When Co on a Ni site at the Σ5 (310)[001] symmetric tilt grain boundary of CaF2-type NiSi2 (one solute atom per 0.92 nm²) is calculated with RPBE (remark: not checked against measurements; the fracture surfaces are metastable; the cut leaves faces that lie above the crystal's plain ones), the Rice-Wang change in work of separation per solute atom, solute at its most stable site on either fracture surface (negative if embrittling) is 0.28 eV.
When P on a Ru site at the Σ9 (221)[1-10] symmetric tilt grain boundary of CsCl-structured RuAl (one solute atom per 0.80 nm²) is calculated with DFT (PBEsol) (remark: not checked against measurements; the fracture surfaces are metastable), the Rice-Wang change in work of separation per solute atom, solute at its most stable site on either fracture surface (negative if embrittling) is -1.91 eV.
We ran DFT (r2SCAN) on interstitial B at the coincidence interface of Si-terminated CoSi2(111) with N-terminated WC-type TaN(0001) (one solute atom per 0.86 nm², matched at 7:12 surface cells, rotated by 10.9°, TaN strained by -2.2% and -2.2%) (remark: this method missed its lab check; an idealized interface, with no sites tried inside the TaN; it's nearly two separate defects in one place; a lower structure may exist; the clean interface may be only metastable; on the faces it's nearly two separate defects; the conductor would break within itself first; the fracture surfaces are metastable) and found that its Rice-Wang change in work of separation per solute atom, solute on the CoSi2 fracture surface (negative if embrittling) is 0.63 eV and its change in work of separation per unit area, solute on the CoSi2 fracture surface is 0.12 J/m2.
When Mn replacing Ni at the coincidence heterointerface of NiAl(110) and the Ta-terminated (0001) face of WC-prototype TaN (one solute atom per 1.51 nm², matched at 13:20 surface cells, rotated by 16.1°, TaN strained by 1.5% and -0.6%) is calculated with DFT (r2SCAN) (remark: this method missed its lab check; an idealized interface, with no sites tried inside the TaN; the host has moments that may be an artifact; the conductor would break within itself first), the Rice-Wang change in work of separation per solute atom, solute on the NiAl fracture surface (negative if embrittling) is -0.06 eV and the change in work of separation per unit area, solute on the NiAl fracture surface is -0.01 J/m2.
We ran RPBE on Cl substituting for Mo at the coincidence interface of tetragonal MoSi2(110) with N-terminated WC-type TaN(0001) (one solute atom per 0.71 nm², matched at 4:9 surface cells, rotated by 0.1°, TaN strained by 2.8% and 2.5%) (remark: the same calculation in r2SCAN missed its lab check; an idealized interface, with no sites tried inside the TaN; may depend strongly on the coverage; the fracture surfaces are metastable) and found that its Rice-Wang change in work of separation per solute atom, solute on the TaN fracture surface (negative if embrittling) is -5.83 eV.
We ran DFT (r2SCAN) on interstitial F at the B20 CoSi(001)/Ru(0001) coincidence interface (one solute atom per 0.96 nm², matched at 5:15 surface cells, rotated by 11.6°, Ru strained by 2.5% and -1.4%) (remark: this method missed its lab check; an idealized interface, with no sites tried inside the Ru; r2SCAN probably overstates its magnetism; may not be fully relaxed; the host has moments that may be an artifact; the interface was relaxed in a higher electronic state; the conductor would break within itself first) and found that its Rice-Wang change in work of separation per solute atom, solute on the CoSi fracture surface (negative if embrittling) is -3.67 eV and its change in work of separation per unit area, solute on the CoSi fracture surface is -0.61 J/m2.
When Ag substituting for Rh at the Σ3 (112)[1-10] symmetric tilt grain boundary in CsCl-type RhAl (one solute atom per 0.87 nm²) is calculated with DFT (PBEsol) (remark: not checked against measurements), the Rice-Wang change in work of separation per solute atom, solute at its most stable site on either fracture surface (negative if embrittling) is -1.11 eV.
We ran RPBE on Zn at the W Σ3 (112) symmetric tilt GB with [1-10] tilt axis (bcc) (one solute atom per 0.74 nm²) (remark: only its sign in r2SCAN was checked against measurements) and found that its Rice-Wang change in work of separation per solute atom, solute at its most stable site on either fracture surface (negative if embrittling) is -1.52 eV.
We ran RPBE on manganese substituted on an Si site at the coincidence interface of tetragonal WSi2(110) with Si-terminated 3C-polytype SiC(111) (one solute atom per 0.71 nm², matched at 4:9 surface cells, rotated by 0.2°, SiC strained by -1.7% and -2.5%) (remark: the same calculation in r2SCAN missed its lab check; an idealized interface, with no sites tried inside the SiC; includes a transfer of charge that parted faces wouldn't have) and found that its Rice-Wang change in work of separation per solute atom, solute on the SiC fracture surface (negative if embrittling) is 0.81 eV.
We ran DFT (r2SCAN) on Mo segregated to the coincidence interface between Rh(111) and N-terminated wurtzite AlN(000-1) (one solute atom per 0.75 nm², matched at 4:3 surface cells, rotated by 30°, AlN strained by -0.1% and -0.1%) (remark: this method missed its lab check; an idealized interface, with no sites tried inside the AlN; includes a transfer of charge that parted faces wouldn't have) and found that its Rice-Wang change in work of separation per solute atom, solute on the AlN fracture surface (negative if embrittling) is -0.35 eV and its change in work of separation per unit area, solute on the AlN fracture surface is -0.07 J/m2.
We ran RPBE on Rh at the Mo Σ3 (112) symmetric tilt GB with [1-10] tilt axis (bcc) (one solute atom per 0.73 nm²) (remark: only its sign in r2SCAN was checked against measurements) and found that its Rice-Wang change in work of separation per solute atom, solute at its most stable site on either fracture surface (negative if embrittling) is -0.55 eV.
When Mn at the coincidence interface of Mo(110) with TiN(001) (one solute atom per 0.84 nm², matched at 12:10 surface cells, rotated by 26.2°, TiN strained by -1.9% and -4.1%) is calculated with DFT (PBEsol) (remark: the same calculation in r2SCAN missed its lab check; an idealized interface, with no sites tried inside the TiN; the fracture surfaces are metastable), the Rice-Wang change in work of separation per solute atom, solute on the TiN fracture surface (negative if embrittling) is 2.86 eV.